Relaxed structures from a DFT study of a regular O atom near the interface of amorphous Al2O3 on SnO(001)

They can include metastable forms and reference structures, such as a clean host or a free molecule. Learned potentials proposed many of the starting structures, and made any amorphous part.

A reaction's end (Al50HO123Sn48, charge +1), relaxed in r2SCAN+rVV10:
222
Lattice="10.7281 0 0 0 10.7281 0 0 0 28.4067" pbc="T T T"
Sn 7.086 1.991 1.681
Sn 1.751 2.054 1.728
Sn 4.522 4.646 1.678
Sn 9.948 4.755 1.656
Sn 7.145 7.399 1.655
Sn 9.698 10.143 1.676
Sn 1.815 7.467 1.868
Sn 4.286 10.022 1.896
O 8.545 3.389 2.706
O 0.304 0.765 2.84
O 5.906 5.979 2.818
O 3.218 6.055 2.812
O 8.591 6.077 2.788
O 5.705 8.657 2.841
O 0.342 8.824 2.828
O 5.656 0.614 2.852
O 8.328 0.727 2.946
O 5.86 3.294 2.925
O 0.489 3.447 2.938
O 3.181 3.363 2.907
O 0.554 6.138 2.915
O 8.397 8.762 2.875
O 2.967 0.688 2.985
O 3.024 8.711 3.155
Sn 7.246 4.686 3.947
Sn 9.766 2.091 3.995
Sn 1.857 4.721 4.042
Sn 9.797 7.434 3.993
Sn 7.054 10.055 4.027
Sn 4.442 2.019 4.064
Sn 4.52 7.294 4.057
Sn 1.598 10.136 4.099
Sn 7.133 1.942 6.514
Sn 1.774 1.965 6.524
Sn 4.561 4.608 6.52
Sn 9.925 4.654 6.506
Sn 1.816 7.33 6.52
Sn 7.18 7.312 6.514
Sn 4.382 9.973 6.525
Sn 9.742 10.014 6.519
O 0.358 0.633 7.634
O 5.719 0.578 7.629
O 3.195 3.278 7.648
O 8.56 3.298 7.602
O 3.228 5.962 7.628
O 8.592 5.983 7.645
O 5.756 8.627 7.63
O 0.386 8.678 7.618
O 3.034 0.597 7.696
O 8.396 0.62 7.722
O 0.506 3.316 7.718
O 5.877 3.262 7.735
O 5.915 5.944 7.686
O 0.553 5.997 7.699
O 8.441 8.66 7.724
O 3.079 8.64 7.758
Sn 4.46 1.92 8.815
Sn 9.818 1.961 8.798
Sn 1.881 4.637 8.806
Sn 7.251 4.619 8.801
Sn 4.502 7.284 8.809
Sn 9.863 7.322 8.807
Sn 1.701 9.996 8.811
Sn 7.065 9.983 8.815
Sn 9.962 4.491 11.243
Sn 1.806 1.831 11.261
Sn 7.14 1.861 11.334
Sn 4.649 4.538 11.279
Sn 1.919 7.247 11.28
Sn 7.146 7.26 11.297
Sn 9.736 9.968 11.281
Sn 4.386 9.91 11.364
O 3.265 3.173 12.328
O 0.339 0.544 12.37
O 8.61 3.201 12.399
O 0.622 5.895 12.435
O 3.298 5.871 12.387
O 8.653 5.887 12.355
O 0.384 8.573 12.352
O 3.019 0.518 12.528
O 5.714 0.527 12.475
O 8.381 0.507 12.529
O 0.567 3.201 12.468
O 5.982 5.888 12.49
O 5.776 8.585 12.465
O 5.924 3.215 12.564
O 8.457 8.546 12.58
O 3.081 8.551 12.608
Sn 9.903 7.208 13.348
Sn 1.982 4.487 13.504
Sn 9.865 1.883 13.62
Sn 7.299 4.545 13.625
Sn 1.682 9.937 13.645
Sn 4.459 1.883 13.659
Sn 4.525 7.194 13.675
Sn 7.061 9.927 13.656
O 10.487 4.597 15.592
Al 10.406 6.57 15.865
O 1.517 6.298 16.062
O 3.099 8.841 16.409
Al 1.379 4.572 16.471
O 0.115 8.23 16.676
O 8.943 6.074 16.907
O 2.586 3.551 17.035
Al 1.919 7.738 16.951
Al 9.536 4.398 17.06
O 8.911 0.048 17.333
Al 4.015 9.938 17.343
O 3.624 0.852 17.385
O 0.704 1.4 17.386
O 8.723 2.936 17.57
Al 9.846 9.276 17.648
Al 2.343 1.985 17.673
O 5.891 3.994 17.703
Al 9.802 1.489 17.89
O 0.281 4.712 18.029
O 8.275 8.535 17.984
O 5.663 9.46 17.977
H 1.964 10.197 18.239
Al 7.354 10.244 18.188
Al 7.06 2.923 18.371
Al 8.331 6.833 18.368
O 4.176 7.051 18.442
O 6.722 1.219 18.724
O 1.638 7.191 18.671
O 2.604 9.759 18.843
O 6.697 6.589 18.851
Al 5.561 7.929 18.935
Al 5.869 5.021 19.093
Al 0.47 5.903 19.344
O 10.647 9.411 19.258
O 9.602 1.233 19.614
O 2.321 1.925 19.595
O 9.428 6.192 19.589
Al 3.232 6.251 19.64
O 7.179 4.019 19.84
Al 1.431 8.549 19.979
O 7.674 10.112 19.984
Al 2.904 0.332 20.123
O 1.915 5.054 20.144
O 4.58 5.222 20.337
Al 6.435 0.763 20.488
Al 9.489 10.082 20.486
O 4.539 0.55 20.703
Al 2.128 3.332 20.711
O 5.679 8.417 20.675
O 0.496 7.247 20.832
O 2.973 7.46 20.973
Al 10.011 2.008 21.092
O 1.906 9.935 21.151
O 8.914 8.453 21.334
O 6.252 2.282 21.426
Al 9.39 6.659 21.38
O 0.628 3.031 21.522
Al 7.283 3.851 21.63
Al 7.209 8.992 21.557
O 3.598 3.187 21.712
O 10.085 0.378 21.849
O 8.879 3.114 21.864
O 7.847 5.778 21.906
Al 4.455 7.939 21.891
Al 4.644 1.814 22.006
Al 1.442 6.387 22.111
O 6.843 10.668 22.119
Al 4.34 4.852 22.169
O 10.561 5.54 22.364
O 4.971 6.487 22.671
Al 2.092 9.416 22.832
O 2.637 5.272 22.868
Al 10.12 3.873 22.972
O 5.989 4.312 22.997
O 3.856 9.199 22.984
O 6.865 8.214 23.103
Al 6.701 6.321 23.15
O 1.479 7.793 23.265
Al 10.498 0.547 23.585
Al 7.362 0.59 23.642
O 4.362 1.077 23.568
O 10.539 2.278 23.9
O 1.365 10.589 23.865
O 7.261 2.257 24.123
O 8.926 10.66 24.127
O 9.085 4.36 24.355
Al 4.652 9.942 24.402
O 3.976 3.639 24.643
Al 2.647 4.8 24.617
Al 5.833 3.33 24.697
O 6.392 10.373 24.838
O 7.114 6.59 24.853
Al 6.907 8.405 24.92
Al 1.425 7.405 24.988
Al 3.713 1.799 25.127
O 1.046 4.284 25.15
O 5.113 8.366 25.264
O 2.875 6.399 25.417
Al 8.353 2.95 25.461
O 10.637 6.692 25.479
Al 0.482 2.529 25.571
O 2.077 1.817 25.732
Al 10.05 5.002 25.714
O 3.587 10.596 25.661
O 1.418 8.883 25.835
O 10.668 0.561 25.934
O 5.277 2.011 25.906
O 6.953 3.996 25.917
Al 9.07 10.563 25.923
Al 1.671 10.703 25.857
O 8.44 8.829 26.026
Al 4.295 7.181 26.326
O 8.006 1.169 26.411
O 9.844 3.29 26.45
Al 7.034 5.679 26.369
Al 6.301 0.719 26.455
Al 9.557 7.521 26.695
O 8.741 5.938 26.865
O 5.518 6.189 27.005
O 3.403 8.218 27.451
Al 3.864 9.974 27.458
Al 1.574 8.657 27.648
O 5.525 10.451 27.592
O 2.098 10.385 27.707
O 10.64 8.137 27.892

A reaction's end (Al50HO123Sn48, charge +1), relaxed in r2SCAN+rVV10:
222
Lattice="10.7281 0 0 0 10.7281 0 0 0 28.4067" pbc="T T T"
Sn 1.752 2.04 1.728
Sn 7.086 1.977 1.684
Sn 4.522 4.633 1.68
Sn 9.947 4.741 1.656
Sn 7.142 7.387 1.658
Sn 9.696 10.129 1.676
Sn 1.815 7.452 1.866
Sn 4.287 10.008 1.896
O 8.546 3.376 2.71
O 0.304 0.75 2.84
O 3.218 6.039 2.815
O 5.905 5.966 2.822
O 8.589 6.064 2.789
O 5.704 8.643 2.848
O 0.34 8.81 2.827
O 5.656 0.601 2.856
O 3.182 3.349 2.91
O 5.86 3.281 2.93
O 0.489 3.433 2.94
O 0.554 6.124 2.917
O 8.395 8.749 2.879
O 2.966 0.675 2.988
O 8.328 0.714 2.952
O 3.022 8.696 3.158
Sn 7.246 4.673 3.948
Sn 9.768 2.077 3.996
Sn 1.857 4.707 4.042
Sn 9.797 7.42 3.992
Sn 7.054 10.042 4.03
Sn 4.442 2.004 4.065
Sn 4.517 7.28 4.059
Sn 1.596 10.121 4.098
Sn 7.133 1.928 6.513
Sn 1.774 1.95 6.521
Sn 4.557 4.594 6.518
Sn 9.921 4.639 6.504
Sn 1.81 7.315 6.518
Sn 7.174 7.297 6.512
Sn 4.38 9.959 6.523
Sn 9.74 9.998 6.517
O 0.358 0.617 7.632
O 5.719 0.563 7.628
O 8.56 3.282 7.606
O 3.222 5.947 7.628
O 8.585 5.967 7.643
O 5.751 8.613 7.632
O 0.381 8.662 7.62
O 3.035 0.583 7.698
O 8.397 0.605 7.723
O 5.876 3.248 7.734
O 0.505 3.3 7.717
O 3.194 3.263 7.651
O 5.909 5.93 7.687
O 0.547 5.982 7.7
O 8.435 8.644 7.724
O 3.074 8.625 7.756
Sn 4.46 1.906 8.813
Sn 9.819 1.945 8.795
Sn 1.877 4.622 8.804
Sn 7.247 4.604 8.799
Sn 4.496 7.269 8.807
Sn 9.857 7.306 8.806
Sn 1.699 9.982 8.809
Sn 7.062 9.968 8.812
Sn 9.958 4.476 11.236
Sn 1.805 1.816 11.259
Sn 7.148 1.846 11.32
Sn 4.641 4.527 11.277
Sn 1.909 7.232 11.28
Sn 7.135 7.242 11.289
Sn 9.739 9.95 11.272
Sn 4.383 9.887 11.358
O 3.269 3.156 12.343
O 8.641 5.869 12.345
O 0.345 0.528 12.361
O 8.607 3.187 12.395
O 0.61 5.878 12.433
O 3.284 5.856 12.388
O 0.376 8.556 12.357
O 3.029 0.509 12.534
O 5.715 0.513 12.461
O 8.384 0.49 12.515
O 0.567 3.186 12.463
O 5.971 5.869 12.486
O 5.768 8.568 12.464
O 5.921 3.191 12.558
O 3.072 8.539 12.608
O 8.448 8.528 12.568
Sn 9.889 7.189 13.344
Sn 1.971 4.476 13.506
Sn 4.47 1.862 13.626
Sn 9.864 1.866 13.616
Sn 7.296 4.53 13.617
Sn 1.68 9.923 13.646
Sn 7.065 9.909 13.649
Sn 4.516 7.181 13.679
O 10.467 4.571 15.599
Al 10.374 6.543 15.86
O 1.486 6.285 16.056
O 3.061 8.824 16.399
Al 1.366 4.552 16.469
O 0.063 8.215 16.656
H 4.221 1.431 16.797
O 8.924 6.056 16.911
Al 1.851 7.751 16.928
O 2.549 3.465 17.005
Al 9.528 4.387 17.079
O 8.848 0.041 17.318
O 3.588 0.864 17.268
O 0.569 1.468 17.331
Al 3.869 9.809 17.528
O 8.649 2.956 17.57
Al 9.829 9.289 17.643
Al 2.157 1.975 17.743
O 5.776 3.944 17.744
Al 9.69 1.495 17.884
O 0.284 4.709 18.031
O 8.263 8.531 17.99
O 5.619 9.446 17.997
Al 7.313 10.217 18.194
Al 7.006 2.933 18.401
Al 8.336 6.831 18.376
O 4.242 6.93 18.452
O 1.665 7.196 18.646
O 6.669 1.213 18.714
O 6.713 6.584 18.866
Al 5.558 7.911 18.962
O 2.833 9.687 18.969
Al 5.812 5.05 19.084
O 10.648 9.437 19.232
Al 0.489 5.925 19.342
O 9.548 1.25 19.607
O 2.322 1.876 19.579
O 9.443 6.193 19.585
Al 3.239 6.236 19.664
O 7.153 4.05 19.827
Al 1.495 8.613 19.904
O 7.659 10.115 19.983
O 1.927 5.032 20.112
Al 2.91 0.256 20.155
O 4.581 5.213 20.386
Al 6.424 0.761 20.499
Al 9.493 10.079 20.477
O 4.54 0.572 20.727
Al 2.132 3.317 20.704
O 5.683 8.403 20.698
O 0.528 7.273 20.794
O 2.987 7.428 21.003
Al 9.985 2.023 21.078
O 1.843 9.947 21.179
O 8.919 8.462 21.326
O 6.261 2.294 21.421
Al 9.406 6.673 21.369
O 0.622 3.025 21.491
Al 7.275 3.878 21.617
Al 7.213 8.996 21.563
O 3.585 3.183 21.72
O 10.061 0.398 21.837
O 8.875 3.146 21.855
O 7.853 5.796 21.907
Al 4.455 7.934 21.914
Al 4.651 1.83 22.014
Al 1.461 6.425 22.095
O 6.847 10.674 22.127
Al 4.336 4.857 22.197
O 10.576 5.559 22.344
O 4.976 6.492 22.714
Al 2.074 9.423 22.841
O 2.63 5.283 22.871
Al 10.118 3.897 22.963
O 5.993 4.313 23
O 3.844 9.211 22.986
O 6.88 8.227 23.114
Al 6.714 6.338 23.16
O 1.468 7.804 23.274
Al 7.368 0.6 23.647
Al 10.496 0.569 23.564
O 4.373 1.089 23.575
O 10.545 2.298 23.892
O 1.353 10.604 23.875
O 7.266 2.267 24.128
O 8.936 10.679 24.135
O 9.091 4.38 24.353
Al 4.652 9.958 24.398
O 3.978 3.656 24.638
Al 2.643 4.814 24.618
Al 5.837 3.342 24.696
O 6.395 10.386 24.843
O 7.123 6.607 24.864
Al 6.912 8.421 24.929
Al 1.422 7.416 24.993
Al 3.716 1.814 25.128
O 1.047 4.298 25.163
O 5.114 8.382 25.267
O 2.874 6.413 25.42
Al 8.354 2.965 25.46
O 10.636 6.705 25.488
Al 0.481 2.539 25.572
O 2.08 1.832 25.732
Al 10.053 5.014 25.718
O 3.585 10.607 25.66
O 1.412 8.897 25.838
O 5.278 2.028 25.911
O 6.956 4.012 25.917
Al 9.078 10.584 25.93
Al 1.667 10.72 25.857
O 10.671 0.589 25.961
O 8.446 8.847 26.036
Al 4.295 7.192 26.324
O 8.005 1.183 26.418
O 9.842 3.303 26.45
Al 7.037 5.693 26.376
Al 6.301 0.734 26.457
Al 9.558 7.534 26.703
O 8.742 5.951 26.877
O 5.517 6.202 27.009
O 3.403 8.229 27.45
Al 3.865 9.984 27.448
Al 1.576 8.67 27.646
O 5.522 10.47 27.597
O 2.102 10.396 27.711
O 10.645 8.147 27.902

A reaction's end (Al50HO123Sn48, charge +1), relaxed in r2SCAN+rVV10:
222
Lattice="10.7281 0 0 0 10.7281 0 0 0 28.4067" pbc="T T T"
Sn 1.753 2.046 1.727
Sn 7.088 1.98 1.682
Sn 4.524 4.634 1.679
Sn 9.949 4.748 1.656
Sn 7.143 7.388 1.656
Sn 9.696 10.136 1.675
Sn 1.813 7.459 1.863
Sn 4.285 10.01 1.892
O 8.548 3.381 2.706
O 0.304 0.759 2.84
O 3.219 6.043 2.809
O 5.907 5.966 2.822
O 8.59 6.069 2.791
O 5.702 8.643 2.844
O 0.339 8.818 2.827
O 5.656 0.601 2.851
O 5.863 3.281 2.93
O 0.492 3.441 2.938
O 3.184 3.353 2.91
O 0.554 6.132 2.919
O 8.393 8.754 2.875
O 2.966 0.678 2.985
O 8.329 0.719 2.951
O 3.02 8.7 3.157
Sn 7.248 4.675 3.948
Sn 9.768 2.084 3.995
Sn 1.86 4.714 4.04
Sn 9.797 7.427 3.992
Sn 7.052 10.045 4.027
Sn 4.444 2.005 4.064
Sn 4.517 7.281 4.056
Sn 1.597 10.127 4.097
Sn 7.135 1.928 6.518
Sn 1.776 1.955 6.526
Sn 4.565 4.591 6.523
Sn 9.929 4.647 6.509
Sn 1.819 7.32 6.522
Sn 7.182 7.298 6.517
Sn 4.383 9.955 6.527
Sn 9.742 10.007 6.522
O 0.358 0.627 7.638
O 5.72 0.559 7.631
O 8.565 3.288 7.603
O 3.233 5.947 7.628
O 5.756 8.608 7.636
O 0.387 8.672 7.621
O 3.034 0.582 7.697
O 8.397 0.61 7.732
O 5.881 3.243 7.744
O 0.51 3.31 7.723
O 3.199 3.263 7.656
O 5.92 5.925 7.69
O 0.557 5.991 7.706
O 8.596 5.974 7.651
O 8.441 8.65 7.728
O 3.08 8.625 7.768
Sn 4.462 1.902 8.818
Sn 9.82 1.954 8.801
Sn 1.886 4.627 8.809
Sn 7.256 4.604 8.805
Sn 4.506 7.266 8.813
Sn 9.866 7.314 8.811
Sn 1.702 9.987 8.813
Sn 7.065 9.969 8.818
Sn 1.808 1.823 11.26
Sn 7.143 1.843 11.346
Sn 4.664 4.51 11.293
Sn 9.968 4.487 11.252
Sn 1.929 7.235 11.282
Sn 7.158 7.236 11.311
Sn 9.736 9.96 11.284
Sn 4.391 9.878 11.366
O 3.276 3.148 12.349
O 0.337 0.545 12.365
O 8.614 3.192 12.403
O 0.637 5.894 12.444
O 3.312 5.851 12.384
O 8.669 5.878 12.379
O 0.389 8.572 12.351
O 3.02 0.497 12.517
O 5.712 0.496 12.48
O 8.381 0.496 12.543
O 0.575 3.201 12.474
O 5.997 5.854 12.503
O 5.781 8.553 12.477
O 5.928 3.177 12.6
O 3.085 8.53 12.625
O 8.463 8.535 12.59
Sn 9.919 7.205 13.362
Sn 1.992 4.48 13.508
Sn 9.872 1.875 13.623
Sn 7.311 4.522 13.643
Sn 1.682 9.926 13.643
Sn 4.457 1.843 13.658
Sn 4.53 7.17 13.685
Sn 7.066 9.904 13.667
O 10.521 4.606 15.59
Al 10.445 6.578 15.881
O 1.56 6.302 16.081
O 3.094 8.899 16.366
Al 1.412 4.567 16.461
O 0.143 8.231 16.694
O 8.973 6.068 16.911
O 2.595 3.488 16.987
Al 1.965 7.745 16.977
Al 9.565 4.391 17.054
O 8.911 0.036 17.336
O 0.703 1.36 17.399
Al 3.989 9.896 17.424
O 8.736 2.934 17.557
O 5.885 3.97 17.702
Al 9.841 9.259 17.656
Al 2.283 2.013 17.781
O 3.576 0.789 17.886
Al 9.797 1.476 17.899
O 0.309 4.684 18.03
O 8.264 8.52 17.979
O 5.66 9.456 17.982
H 1.864 10.066 18.223
Al 7.356 10.238 18.191
Al 7.076 2.918 18.364
Al 8.326 6.816 18.364
O 4.135 7.119 18.429
O 6.733 1.217 18.708
O 1.629 7.147 18.677
O 6.679 6.567 18.816
O 2.512 9.604 18.798
Al 5.565 7.918 18.936
Al 5.869 4.995 19.093
Al 0.463 5.888 19.349
O 10.622 9.407 19.264
O 9.598 1.252 19.624
O 9.422 6.177 19.589
Al 3.208 6.271 19.629
O 2.231 1.996 19.652
O 7.186 4.014 19.835
Al 2.984 0.379 19.888
Al 1.423 8.556 19.99
O 7.674 10.115 19.982
O 1.901 5.063 20.174
O 4.569 5.24 20.31
Al 6.435 0.774 20.48
Al 9.485 10.084 20.498
O 4.554 0.564 20.663
O 5.683 8.409 20.668
Al 2.102 3.362 20.789
O 0.479 7.26 20.83
O 2.963 7.463 20.974
Al 10.013 2.014 21.11
O 1.961 9.985 21.08
O 8.905 8.458 21.338
O 6.242 2.292 21.422
Al 9.388 6.667 21.383
O 0.603 3.062 21.594
Al 7.278 3.853 21.632
Al 7.203 8.999 21.557
O 3.606 3.203 21.724
O 10.086 0.381 21.855
O 8.87 3.12 21.867
O 7.84 5.787 21.896
Al 4.447 7.95 21.883
Al 4.627 1.803 21.986
Al 1.44 6.413 22.104
O 6.84 10.678 22.113
Al 4.339 4.865 22.164
O 10.555 5.564 22.374
O 4.967 6.496 22.66
Al 2.107 9.476 22.768
O 2.63 5.284 22.859
Al 10.117 3.886 22.973
O 5.99 4.328 22.994
O 3.864 9.218 22.968
Al 6.696 6.328 23.145
O 6.856 8.222 23.101
O 1.488 7.84 23.237
Al 10.491 0.549 23.597
Al 7.357 0.6 23.637
O 4.355 1.084 23.558
O 1.371 10.609 23.846
O 10.495 2.28 23.921
O 7.256 2.267 24.117
O 8.915 10.656 24.123
O 9.078 4.378 24.352
Al 4.646 9.954 24.391
O 3.971 3.654 24.639
Al 2.641 4.815 24.608
Al 5.829 3.34 24.692
O 7.108 6.599 24.847
O 6.386 10.384 24.834
Al 6.901 8.414 24.916
Al 1.422 7.435 24.955
Al 3.707 1.812 25.115
O 1.039 4.292 25.136
O 5.106 8.378 25.259
Al 8.356 2.963 25.447
O 2.867 6.419 25.398
O 10.64 6.71 25.462
Al 0.474 2.541 25.57
O 2.071 1.827 25.724
Al 10.049 5.019 25.705
O 3.583 10.607 25.653
O 1.409 8.899 25.827
Al 1.67 10.713 25.842
O 10.663 0.559 25.923
O 5.271 2.022 25.898
O 6.952 4.005 25.912
Al 9.062 10.57 25.918
O 8.433 8.836 26.026
Al 4.287 7.189 26.315
Al 6.295 0.731 26.448
O 8.001 1.177 26.407
O 9.841 3.307 26.449
Al 7.032 5.688 26.363
Al 9.559 7.532 26.684
O 8.742 5.952 26.856
O 5.511 6.197 26.995
O 3.396 8.226 27.442
Al 3.86 9.981 27.443
Al 1.571 8.667 27.632
O 5.517 10.467 27.59
O 2.096 10.394 27.701
O 10.64 8.142 27.888

A reaction's end (Al50HO123Sn48, charge +1), relaxed in HSE06+D3(BJ):
222
Lattice="10.7281 0 0 0 10.7281 0 0 0 28.4067" pbc="T T T"
Sn 7.079 1.975 1.715
Sn 4.521 4.655 1.702
Sn 9.931 4.743 1.689
Sn 7.14 7.381 1.69
Sn 9.682 10.131 1.716
Sn 1.733 2.068 1.754
Sn 1.8 7.496 1.882
Sn 4.272 10.033 1.907
O 8.536 3.366 2.736
O 3.213 6.088 2.803
O 8.589 6.053 2.827
O 5.684 8.652 2.838
O 5.634 0.604 2.88
O 0.286 0.774 2.854
O 5.854 3.284 2.942
O 3.174 3.388 2.923
O 5.903 5.97 2.855
O 0.555 6.153 2.912
O 8.38 8.737 2.91
O 0.328 8.831 2.866
O 2.951 0.707 2.991
O 8.312 0.702 2.977
O 0.48 3.457 2.973
O 3.008 8.738 3.16
Sn 9.756 2.083 4.019
Sn 1.852 4.743 4.045
Sn 7.235 4.669 3.973
Sn 9.792 7.421 4.015
Sn 7.033 10.039 4.044
Sn 4.427 2.025 4.074
Sn 4.504 7.305 4.058
Sn 1.592 10.151 4.111
Sn 7.121 1.937 6.517
Sn 1.758 1.981 6.526
Sn 4.551 4.623 6.52
Sn 9.915 4.65 6.51
Sn 1.805 7.346 6.52
Sn 7.17 7.306 6.516
Sn 4.369 9.987 6.525
Sn 9.729 10.009 6.523
O 0.34 0.639 7.619
O 5.701 0.581 7.633
O 3.184 3.301 7.64
O 8.55 3.285 7.597
O 3.224 5.985 7.62
O 8.587 5.97 7.641
O 5.743 8.63 7.612
O 0.373 8.685 7.621
O 3.016 0.62 7.688
O 8.38 0.606 7.715
O 0.495 3.321 7.723
O 5.867 3.265 7.719
O 5.909 5.948 7.688
O 0.548 6.004 7.683
O 8.428 8.646 7.719
O 3.066 8.662 7.751
Sn 4.446 1.935 8.799
Sn 9.805 1.956 8.785
Sn 7.24 4.613 8.788
Sn 1.872 4.652 8.791
Sn 4.493 7.299 8.793
Sn 9.854 7.317 8.795
Sn 1.689 10.011 8.797
Sn 7.051 9.977 8.8
Sn 1.79 1.854 11.232
Sn 9.95 4.489 11.223
Sn 4.632 4.562 11.247
Sn 7.131 1.859 11.294
Sn 1.905 7.264 11.26
Sn 7.151 7.263 11.278
Sn 4.38 9.932 11.319
Sn 9.731 9.954 11.27
O 0.327 0.546 12.335
O 3.247 3.208 12.293
O 8.659 5.872 12.345
O 5.699 0.54 12.436
O 0.553 3.208 12.449
O 8.596 3.186 12.361
O 0.615 5.904 12.404
O 3.289 5.9 12.361
O 0.372 8.57 12.359
O 5.773 8.601 12.406
O 3.007 0.548 12.481
O 8.366 0.489 12.485
O 5.912 3.227 12.503
O 5.979 5.902 12.461
O 8.452 8.519 12.579
O 3.076 8.584 12.559
Sn 9.902 7.192 13.336
Sn 1.968 4.508 13.474
Sn 4.447 1.904 13.605
Sn 9.852 1.881 13.579
Sn 7.283 4.538 13.582
Sn 4.52 7.222 13.626
Sn 7.045 9.93 13.614
Sn 1.688 9.959 13.605
O 10.483 4.585 15.626
Al 10.397 6.557 15.869
O 1.505 6.297 16.076
O 3.091 8.827 16.44
Al 1.371 4.575 16.488
O 0.102 8.226 16.688
O 8.947 6.066 16.93
O 2.559 3.516 17.003
Al 1.896 7.739 16.962
Al 9.552 4.398 17.105
O 8.909 0.04 17.36
O 3.614 0.833 17.396
O 0.698 1.372 17.422
Al 4.009 9.923 17.37
O 8.742 2.937 17.62
Al 2.334 1.967 17.679
O 5.909 3.988 17.731
Al 9.844 9.27 17.673
Al 9.803 1.475 17.928
O 8.276 8.531 18.006
O 5.665 9.456 17.997
O 0.298 4.723 18.055
Al 7.357 10.24 18.218
H 1.971 10.2 18.259
Al 7.071 2.921 18.408
Al 8.341 6.832 18.387
O 4.2 7.036 18.469
O 1.652 7.197 18.685
O 6.733 1.216 18.753
O 6.712 6.585 18.87
O 2.606 9.762 18.86
Al 5.575 7.923 18.953
Al 5.875 5.023 19.111
O 10.652 9.404 19.275
Al 0.485 5.916 19.365
O 9.61 1.211 19.648
O 2.333 1.929 19.606
O 9.443 6.198 19.603
Al 3.244 6.256 19.663
O 7.174 4.019 19.868
Al 1.442 8.553 19.99
O 7.681 10.106 20.007
Al 2.913 0.336 20.132
O 1.927 5.061 20.162
O 4.583 5.214 20.347
Al 6.438 0.755 20.509
Al 9.5 10.079 20.506
O 4.543 0.558 20.713
Al 2.137 3.335 20.72
O 5.691 8.414 20.687
O 0.51 7.25 20.84
O 2.987 7.461 20.988
Al 10.025 1.989 21.12
O 1.924 9.932 21.156
O 8.921 8.448 21.347
O 6.264 2.271 21.445
Al 9.4 6.658 21.39
O 0.632 3.035 21.514
Al 7.292 3.843 21.648
Al 7.219 8.99 21.563
O 3.605 3.185 21.719
O 10.106 0.364 21.87
O 8.889 3.107 21.864
O 7.866 5.773 21.921
Al 4.472 7.935 21.901
Al 4.653 1.817 22.012
Al 1.459 6.383 22.109
O 6.839 10.66 22.128
Al 4.351 4.848 22.171
O 10.576 5.539 22.357
O 4.986 6.479 22.668
Al 2.109 9.403 22.831
O 2.653 5.272 22.871
Al 10.133 3.872 22.954
O 5.995 4.307 22.998
O 3.869 9.193 22.988
Al 6.711 6.323 23.144
O 6.866 8.21 23.101
O 1.498 7.783 23.266
Al 10.509 0.536 23.613
Al 7.357 0.593 23.641
O 4.375 1.076 23.568
O 10.557 2.277 23.877
O 1.381 10.576 23.856
O 7.267 2.257 24.123
O 8.917 10.662 24.111
O 9.104 4.352 24.341
Al 4.661 9.942 24.4
O 3.986 3.633 24.641
Al 2.665 4.799 24.614
Al 5.84 3.324 24.695
O 7.119 6.592 24.842
O 6.397 10.371 24.838
Al 6.912 8.402 24.912
Al 1.447 7.395 24.984
Al 3.722 1.793 25.12
O 1.064 4.284 25.142
O 5.123 8.37 25.266
Al 8.364 2.954 25.443
O 2.894 6.393 25.418
Al 0.498 2.538 25.537
O 10.657 6.684 25.463
O 2.081 1.808 25.715
Al 10.064 4.998 25.695
O 3.597 10.599 25.652
O 1.443 8.873 25.824
Al 1.681 10.694 25.833
O 10.668 0.539 25.874
O 5.284 2.013 25.902
O 6.965 3.999 25.903
Al 9.062 10.557 25.897
O 8.45 8.822 26.005
Al 4.309 7.185 26.327
Al 6.302 0.718 26.449
O 8.009 1.158 26.408
O 9.86 3.282 26.425
Al 7.047 5.681 26.353
Al 9.575 7.518 26.667
O 8.757 5.938 26.839
O 5.537 6.195 26.995
Al 3.865 9.975 27.448
O 3.413 8.219 27.451
Al 1.582 8.66 27.636
O 5.516 10.468 27.59
O 2.1 10.386 27.685
O 10.651 8.137 27.861
